Calculated properties

| Formula | Symmetry | experimental value | Functional | Result |
|---|---|---|---|---|
| orthorhombic KCuZrTe3 | No. 63 | - | DFT-r2SCAN | ρ 5.35 g/cm³; E_compound − E_competing phases -33 meV atom⁻¹; cohesive energy E_c 3.83 eV atom⁻¹; total DOS at the Fermi energy 0.04 per eV per atom |
| cubic zirconium nitride | - | density = 7.09 g/cm³ (cubic, 298 K) | vdW-DF-cx | ρ 7.36 g/cm³; E_compound − E_competing phases 5 meV atom⁻¹; total DOS at the Fermi energy 0.33 per eV per atom |